Cd2SnPbAs4 (I-42m, No. 121) by DFT-r2SCAN → density 6.054 g cm⁻³, mean NN distance 2.653 Å, cell parameter a 6.140 Å, length of lattice vector c 12.38 Å, mean distance d_avg of the 4 nearest atoms from the Pb site 2.747 Å
LuHfSbO6 (P312, No. 149) by DFT-r2SCAN → density 8.201 g cm⁻³, mean NN distance 2.033 Å, cell parameter a 5.315 Å, length of lattice vector c 4.727 Å, mean distance d_avg of the 6 nearest atoms from the Lu site 2.264 Å
Be2MgHgSe4 (I-4, No. 82) by DFT-r2SCAN → density 5.319 g cm⁻³, mean NN distance 2.341 Å, cell parameter a 5.696 Å, length of lattice vector c 10.75 Å, mean distance d_avg of the 4 nearest atoms from the Mg site 2.572 Å
potassium metaborate (KBO2) (I-42d, No. 122) by DFT-r2SCAN → density 3.400 g cm⁻³, mean NN distance 1.789 Å, cell parameter a 4.852 Å, length of lattice vector c 6.796 Å, mean distance d_avg of the 4 nearest atoms from the K site 2.673 Å; vs measured: KBO2 (R-3c): density = 2.3 g/cm³ (298 K)
BeZn2CdSe4 (P-42m, No. 111) by DFT-r2SCAN → density 5.211 g cm⁻³, mean NN distance 2.368 Å, cell parameter a 5.687 Å, length of lattice vector c 5.597 Å, Zn–neighbour distance averaged over the 4 closest atoms 2.467 Å, Cd–neighbour distance averaged over the 4 closest atoms 2.604 Å
LiIrSe2 (R-3m, No. 166) by DFT-r2SCAN → density 7.953 g cm⁻³, mean NN distance 2.589 Å, cell parameter a 3.767 Å, length of lattice vector c 18.20 Å, mean distance d_avg of the 6 nearest atoms from the Se site 2.659 Å
ScGa4N5 (I-4m2, No. 119) by DFT-r2SCAN → density 5.469 g cm⁻³, mean NN distance 1.970 Å, cell parameter a 3.232 Å, length of lattice vector c 22.89 Å, mean distance d_avg of the 4 nearest atoms from the Ga site 1.960 Å
MoTaC2 (P3m1) by DFT-r2SCAN → density 9.945 g cm⁻³, mean NN distance 2.071 Å, cell parameter a 3.595 Å, length of lattice vector c 8.978 Å, mean distance d_avg of the 4 nearest atoms from the Ta site 2.092 Å
Pd2Ag2Zn (I4/mmm, No. 139) by DFT-r2SCAN → density 10.63 g cm⁻³, mean NN distance 2.689 Å, cell parameter a 2.931 Å, length of lattice vector c 17.96 Å, mean distance d_avg of the 12 nearest atoms from the Ag site 2.882 Å
Ti2Se (P4/nmm, No. 129) by DFT-r2SCAN → density 5.166 g cm⁻³, mean NN distance 2.648 Å, cell parameter a 3.451 Å, length of lattice vector c 9.430 Å, mean distance d_avg of the 10 nearest atoms from the Ti site 2.842 Å
Ti3Ag2NiGaAl2 (Amm2, No. 38) by DFT-r2SCAN → density 6.431 g cm⁻³, mean NN distance 2.588 Å, cell parameter a 3.033 Å, cell length b 12.61 Å, length of lattice vector c 7.313 Å, mean distance d_avg of the 11 nearest atoms from the Ag site 2.802 Å
RbInO2 (R3m, No. 160) by DFT-r2SCAN → density 6.162 g cm⁻³, mean NN distance 2.380 Å, cell parameter a 3.336 Å, length of lattice vector c 19.49 Å, mean distance d_avg of the 6 nearest atoms from the Rb site 2.858 Å
Y3RuAl3Sn2 (P-62m, No. 189) by DFT-r2SCAN → density 5.768 g cm⁻³, mean NN distance 2.800 Å, cell parameter a 7.230 Å, length of lattice vector c 4.364 Å, mean distance d_avg of the 11 nearest atoms from the Y site 3.241 Å
LiAl2 (Fm-3m, No. 225) by DFT-r2SCAN → density 1.928 g cm⁻³, mean NN distance 2.573 Å, cell parameter a 5.942 Å, mean distance d_avg of the 8 nearest atoms from the Li site 2.573 Å
Mg3Ti2 (R-3m, No. 166) by DFT-r2SCAN → density 2.798 g cm⁻³, mean NN distance 2.934 Å, cell parameter a 3.047 Å, length of lattice vector c 37.36 Å, mean distance d_avg of the 12 nearest atoms from the Ti site 2.984 Å
CsCa2TaO5 (Immm) by DFT-r2SCAN → density 5.814 g cm⁻³, mean NN distance 2.187 Å, cell parameter a 4.032 Å, cell length b 6.227 Å, length of lattice vector c 10.78 Å, mean distance d_avg of the 10 nearest atoms from the Cs site 3.086 Å
CaHgCl2 (R-3m) by DFT-r2SCAN → density 3.929 g cm⁻³, mean NN distance 3.045 Å, cell parameter a 4.057 Å, length of lattice vector c 27.71 Å, mean distance d_avg of the 3 nearest atoms from the Cl site 2.739 Å
SrPb2Bi (P4/mmm, No. 123) by DFT-r2SCAN → density 9.272 g cm⁻³, mean NN distance 3.499 Å, cell parameter a 4.948 Å, length of lattice vector c 5.201 Å, mean distance d_avg of the 12 nearest atoms from the Pb site 3.559 Å
NaInSe2 (C2, No. 5) by DFT-r2SCAN → density 4.639 g cm⁻³, mean NN distance 2.694 Å, cell parameter a 6.601 Å, cell length b 4.667 Å, length of lattice vector c 7.021 Å, interaxial angle β in the conventional cell 101.8 °
MgCuPtAl (F-43m, No. 216) by DFT-r2SCAN → density 8.957 g cm⁻³, mean NN distance 2.652 Å, cell parameter a 6.125 Å, mean distance d_avg of the 8 nearest atoms from the Cu site 2.652 Å
Ta2Ti4C3N3 (P3m1, No. 156) by DFT-r2SCAN → density 8.560 g cm⁻³, mean NN distance 2.151 Å, cell parameter a 3.009 Å, length of lattice vector c 15.62 Å, mean distance d_avg of the 6 nearest atoms from the Ti site 2.162 Å
CoNiFe (Imm2) by DFT-r2SCAN → density 8.689 g cm⁻³, mean NN distance 2.459 Å, cell parameter a 2.459 Å, cell length b 3.571 Å, length of lattice vector c 7.550 Å, mean distance d_avg of the 12 nearest atoms from the Fe site 2.503 Å
Pd4TeSe7 (P3m1, No. 156) by DFT-r2SCAN → density 7.291 g cm⁻³, mean NN distance 2.541 Å, cell parameter a 7.606 Å, length of lattice vector c 5.028 Å, Te–neighbour distance averaged over the 3 closest atoms 2.669 Å, Se–neighbour distance averaged over the 3 closest atoms 2.538 Å
NbWS3Se (P3m1, No. 156) by r²SCAN+D3(BJ) → density 6.480 g cm⁻³, mean NN distance 2.457 Å, cell parameter a 3.275 Å, length of lattice vector c 12.47 Å, mean distance d_avg of the 6 nearest atoms from the Nb site 2.508 Å
Ca2HgP2 (I4/mmm, No. 139) by DFT-HSE06 → density 4.137 g cm⁻³, mean NN distance 2.581 Å, cell parameter a 4.168 Å, length of lattice vector c 15.84 Å, mean distance d_avg of the 5 nearest atoms from the Ca site 2.943 Å
InGa2AlSb3As (P1, No. 1) by DFT-HSE06 → density 5.202 g cm⁻³, mean NN distance 2.573 Å, cell parameter a 6.137 Å, cell length b 6.138 Å, length of lattice vector c 7.485 Å, In–neighbour distance averaged over the 4 closest atoms 2.765 Å
La3RhAl3Ge2 (P-62m, No. 189) by DFT-r2SCAN → density 6.097 g cm⁻³, mean NN distance 2.859 Å, cell parameter a 7.299 Å, length of lattice vector c 4.402 Å, mean distance d_avg of the 9 nearest atoms from the Rh site 2.809 Å
BaPtP2 (P2/m) by DFT-r2SCAN → density 6.987 g cm⁻³, mean NN distance 2.526 Å, cell parameter a 4.583 Å, cell length b 3.918 Å, length of lattice vector c 5.282 Å, interaxial angle β in the conventional cell 98.80 °
Mg2Zn2STe2Se (Pm, No. 6) by DFT-r2SCAN → density 4.231 g cm⁻³, mean NN distance 2.501 Å, cell parameter a 7.343 Å, cell length b 4.223 Å, length of lattice vector c 7.353 Å, interaxial angle β in the conventional cell 110.1 °
Ta2Ru2VN5 (P-6m2, No. 187) by DFT-r2SCAN → density 11.16 g cm⁻³, mean NN distance 2.101 Å, cell parameter a 2.905 Å, length of lattice vector c 13.95 Å, mean distance d_avg of the 6 nearest atoms from the Ru site 2.247 Å
TlO (I4/mmm, No. 139) by DFT-r2SCAN → density 9.025 g cm⁻³, mean NN distance 2.294 Å, cell parameter a 4.062 Å, length of lattice vector c 9.832 Å, mean distance d_avg of the 4 nearest atoms from the Tl site 2.294 Å
Ga2PSb (I-42d) by DFT-r2SCAN → density 5.027 g cm⁻³, mean NN distance 2.446 Å, cell parameter a 5.795 Å, length of lattice vector c 11.49 Å, mean distance d_avg of the 4 nearest atoms from the Ga site 2.509 Å